## cubic AtFr (space group Pm$\bar{3}$m), neutral At vacancy, 32-atom simulation cell
r²SCAN results
mean outward relaxation of the nearest neighbours around the defect: 0.025 Å
max. displacement of host atoms: 0.036 Å

## monoclinic AsGa$_4$N$_2$P (space group Pm)
DFT-LDA results
DOS near E$_F$ (about ±0.4 eV): 0.099 states/eV per atom

## trigonal Pt$_4$Se$_5$Te$_5$Ti (space group P3m1)
r²SCAN+D3(BJ) results
DOS near E$_F$ (about ±0.4 eV): 0.372 states/eV per atom
spin polarisation near the Fermi level: 11.28 %
maximum spin magnetic moment on a single atom: 0.183 μ_B

## monoclinic Ge$_7$Sn$_5$ (space group Cm)
GGA-PBEsol results
formation energy from the elements: 0.05 eV per atom

## MgCd4Zn3S8 (space group P3m1), Sb substituting for S (site 5 of 8), 1 in 24
ωB97X results
remark: doubtful: a hybrid seldom loses a moment, so this one has probably kept a false state from its start
calculated largest energy gap near the Fermi level: 1.327 eV
calculated energy gap between occupied and unoccupied states: 0.000 eV
net μ$_{spin}$ per cell: 0.000 μ_B
maximum spin magnetic moment on a single atom: 0.000 μ_B

## B1 AsSc(001) surface, thickness t = 13.5 Å
r²SCAN results
DOS near E$_F$ (about ±0.2 eV): 0.088 states/eV per atom

## CoCu3 (space group C2/m), (010) surface, 4.9 Å film
WC results
work function: 4.20 eV

## monoclinic Pb$_2$SeSrTe$_2$ (space group C2/m)
GGA-PBEsol results
hole eff. mass (directional harmonic avg.): 0.308 m₀
enthalpy of mixing ΔH$_{mix}$ from the P$\bar{3}$m1 end members SrPb$_2$Te$_3$ and SrPb$_2$Se$_3$: 4.784 meV per atom

## tetragonal AlAu$_2$Ti$_2$Tl (space group P$\bar{4}$m2)
HISS results
Debye temperature from elastic wave velocities: 278.7 K

## monoclinic Al$_2$GaMg$_2$(100) surface (space group P2/m), thickness t = 13.0 Å
r²SCAN+D3(BJ) results
remark: doubtful: it includes the strain energy of another functional's geometry
surface energy: 1.03 J m-2

## tetragonal AgAuInPd (space group I$\bar{4}$m2), Ni substitutional on Pd, 1-in-8 replacement
MACE-MPA-0 (machine-learned potential) results
substitution energy: 0.97 eV

## monoclinic InO$_4$V (space group C2/m), Ag substitutional on In (site 2 of 2), 1-in-4 replacement
r²SCAN results
net μ$_{spin}$ per cell: 2 μ_B
maximum spin magnetic moment on a single atom: 0.785 μ_B

## RuSeTe (space group P21/c), (001) surface, 12.3 Å film
LAK results
EA: 3.97 eV

## TiNb2Mo6 (space group P-1)
r²SCAN+SOC results
calculated energy gap: 0.00 eV

## Fe7Co2 (space group P-3m1), (10-10) surface, 6.9 Å film
GGA-PBEsol results
surface energy: 3.01 J m-2

## 6H-perovskite Ba$_3$LaO$_9$Ru$_2$, Cl substitutional on O (6-fold site), 1-in-18 replacement
N12 results
calculated energy gap between occupied and unoccupied states: 0.000 eV

## ZrNbGa (space group P4/nmm)
GAM results
remark: doubtful: it includes the strain energy of another functional's geometry
formation energy from the elements: -0.45 eV per atom

## trigonal CGeSi$_{10}$ (space group P3m1), Ga substitutional on Si (site 2 of 10), 1-in-40 replacement
r²SCAN results
remark: doubtful: the moment doesn't fit the electron count, so bands are partly filled on this k-mesh
calculated energy gap between occupied and unoccupied states: 0.000 eV

## triclinic CaMg$_{11}$Pd (space group P$\bar{1}$)
HSE12s results
DOS near E$_F$ (about ±0.4 eV): 0.440 states/eV per atom

## orthorhombic CdHg$_2$S$_3$(100) surface (space group Imm2), thickness t = 10.4 Å
WC results
valence band maximum below the vacuum level: 5.64 eV

## monoclinic AsHgSbSn$_3$(010) surface (space group P2$_1$/m), thickness t = 6.1 Å
r²SCAN results
average nearest-neighbor distance: 2.837 Å
z$_{max}$ − z$_{min}$ of the slab's atomic positions: 4.530 Å
shortest interatomic distance d$_{min}$: 2.715 Å

## hexagonal AuIr$_2$Mg$_3$Y$_3$(10$\bar{1}$0) surface (space group P$\bar{6}$2m), thickness t = 19.1 Å
r²SCAN+SOC results
DOS near E$_F$ (about ±0.2 eV): 0.576 states/eV per atom

## orthorhombic CoCuFeGeSn (space group Pmma)
PET-OMat-S (machine-learned potential) results
cell volume per atom: 14.4 Å³/atom

## tetragonal CoRu$_3$Si$_5$W(110) surface (space group P4mm), thickness t = 8.2 Å
SG4 results
remark: doubtful: the k-mesh, or the interpolation on it, may be too coarse
work function: 4.77 eV